Simulation summary

Task: estimate the PBEsol result for CaMg₂Bi₂ (No. 164) ((0001) in-plane biaxial strain of +1.5%, no out-of-plane cell relaxation).
Answer: computed minimum vertical band gap 0.312 eV